| Crystal | Space group | Functional | Result |
|---|---|---|---|
| TiVCr | I4mm | DFT (r2SCAN) | mean Bader charge on titanium atoms 0.84 e; mean Bader charge on vanadium atoms -0.03 e; mean Bader charge on chromium atoms -0.81 e |
| La2Pt4SnGe3 | P-4m2 | DFT (r2SCAN) | mean Bader charge on lanthanum atoms 1.66 e; mean Bader charge on platinum atoms -1.16 e; mean Bader charge on tin atoms 0.57 e; mean Bader charge on germanium atoms 0.24 e |
| AgMnAsS3 | P4322 | DFT (r2SCAN) | mean Bader charge on silver atoms 0.48 e; mean Bader charge on manganese atoms 1.27 e; mean Bader charge on arsenic atoms 0.88 e; mean Bader charge on sulfur atoms -0.88 e |
| La4IrGe | P2_1/m | DFT (r2SCAN) | mean Bader charge on lanthanum atoms 1.06 e; mean Bader charge on iridium atoms -2.33 e; mean Bader charge on germanium atoms -1.92 e |
| KAlBr4 | Pnna | r²SCAN+rVV10 | mean Bader charge on potassium atoms 0.86 e; mean Bader charge on aluminum atoms 2.36 e; mean Bader charge on bromine atoms -0.81 e |
| Ta6O13(TeO3)2 | P6_3/m | r²SCAN+rVV10 | mean Bader charge on tantalum atoms 3.08 e; mean Bader charge on tellurium atoms 2.49 e; mean Bader charge on oxygen atoms -1.23 e |
| RbAlSi | P4/nmm | DFT (r2SCAN) | mean Bader charge on rubidium atoms 0.69 e; mean Bader charge on aluminum atoms 1.66 e; mean Bader charge on silicon atoms -2.35 e |
| SrMgAsBr | R-3m | r²SCAN+rVV10 | mean Bader charge on strontium atoms 1.51 e; mean Bader charge on magnesium atoms 1.59 e; mean Bader charge on arsenic atoms -2.31 e; mean Bader charge on bromine atoms -0.80 e |
| RbSnP | P6_3mc | r²SCAN+rVV10 | mean Bader charge on rubidium atoms 0.72 e; mean Bader charge on tin atoms 0.38 e; mean Bader charge on phosphorus atoms -1.11 e |
| PtCuAu | Cmcm | DFT (r2SCAN) | mean Bader charge on platinum atoms -0.24 e; mean Bader charge on copper atoms 0.43 e; mean Bader charge on gold atoms -0.20 e |
| Ba5P4 | Pnma | r²SCAN+rVV10 | mean Bader charge on barium atoms 1.27 e; mean Bader charge on phosphorus atoms -1.59 e |
| Sr4Ir6O19 | I23 | DFT (r2SCAN) | mean Bader charge on strontium atoms 1.67 e; mean Bader charge on iridium atoms 2.07 e; mean Bader charge on oxygen atoms -1.01 e |
| Ti5Fe4Pd | P4/mmm | DFT (r2SCAN) | mean Bader charge on titanium atoms 1.24 e; mean Bader charge on iron atoms -1.24 e; mean Bader charge on palladium atoms -1.26 e |
| Ba8Ru3N8 | C2/m | DFT (r2SCAN) | mean Bader charge on barium atoms 1.31 e; mean Bader charge on ruthenium atoms 0.36 e; mean Bader charge on nitrogen atoms -1.44 e |
| YRu4P2 | P4_2/mnm | DFT (r2SCAN) | mean Bader charge on yttrium atoms 1.75 e; mean Bader charge on ruthenium atoms -0.13 e; mean Bader charge on phosphorus atoms -0.63 e |
| BaMg3Ag2 | P6/mmm | DFT (r2SCAN) | mean Bader charge on barium atoms 1.16 e; mean Bader charge on magnesium atoms 1.10 e; mean Bader charge on silver atoms -2.23 e |
| FeRh2 | I4_1/amd | DFT (r2SCAN) | mean Bader charge on iron atoms 0.68 e; mean Bader charge on rhodium atoms -0.34 e |
| LiAgZrF6 | P-31c | DFT (r2SCAN) | mean Bader charge on lithium atoms 0.92 e; mean Bader charge on silver atoms 0.84 e; mean Bader charge on zirconium atoms 2.86 e; mean Bader charge on fluorine atoms -0.77 e |
| CaMn5I12 | C2/m | r²SCAN+U+rVV10 | mean Bader charge on calcium atoms 1.50 e; mean Bader charge on manganese atoms 1.22 e; mean Bader charge on iodine atoms -0.63 e |
| CaPd3 | Pm-3m | DFT (r2SCAN) | mean Bader charge on calcium atoms 1.34 e; mean Bader charge on palladium atoms -0.45 e |
| Pd3ScO6 | Cmmm | DFT (r2SCAN) | mean Bader charge on palladium atoms 1.23 e; mean Bader charge on scandium atoms 2.15 e; mean Bader charge on oxygen atoms -0.97 e |
| Sc6RhAl2 | P-62m | DFT (r2SCAN) | mean Bader charge on scandium atoms 1.28 e; mean Bader charge on rhodium atoms -3.16 e; mean Bader charge on aluminum atoms -2.26 e |
| YAgP2S6 | P-31c | r²SCAN+rVV10 | mean Bader charge on silver atoms 0.44 e; mean Bader charge on yttrium atoms 2.03 e; mean Bader charge on phosphorus atoms 1.34 e; mean Bader charge on sulfur atoms -0.86 e |
| Ti3Ir2Au | P4/mmm | DFT (r2SCAN) | mean Bader charge on titanium atoms 1.46 e; mean Bader charge on iridium atoms -1.58 e; mean Bader charge on gold atoms -1.22 e |
| EuTa2O6 | P4/mmm | DFT (r2SCAN) | mean Bader charge on europium atoms 1.74 e; mean Bader charge on tantalum atoms 3.03 e; mean Bader charge on oxygen atoms -1.30 e |
| Ti3Pt5 | Ibam | DFT (r2SCAN) | mean Bader charge on titanium atoms 1.63 e; mean Bader charge on platinum atoms -0.98 e |
| Y3RhO | Cmcm | DFT (r2SCAN) | mean Bader charge on yttrium atoms 1.44 e; mean Bader charge on rhodium atoms -2.67 e; mean Bader charge on oxygen atoms -1.56 e |
| FrPH2 | Pmmn | r²SCAN+rVV10 | mean Bader charge on francium atoms 0.80 e; mean Bader charge on phosphorus atoms 0.32 e; mean Bader charge on hydrogen atoms -0.56 e |
| Ba3Rh2HfO9 | P-3m1 | DFT (r2SCAN) | mean Bader charge on barium atoms 1.59 e; mean Bader charge on rhodium atoms 1.63 e; mean Bader charge on hafnium atoms 2.63 e; mean Bader charge on oxygen atoms -1.18 e |
| Ni4CuGe | C2/m | DFT (r2SCAN) | mean Bader charge on nickel atoms -0.05 e; mean Bader charge on copper atoms 0.04 e; mean Bader charge on germanium atoms 0.17 e |
| Y6TiBi2 | P-62m | r²SCAN+rVV10 | mean Bader charge on yttrium atoms 1.13 e; mean Bader charge on titanium atoms -2.67 e; mean Bader charge on bismuth atoms -2.07 e |
| Ag2AsPS4 | P1 | r²SCAN+rVV10 | mean Bader charge on silver atoms 0.41 e; mean Bader charge on arsenic atoms 0.86 e; mean Bader charge on phosphorus atoms 0.88 e; mean Bader charge on sulfur atoms -0.64 e |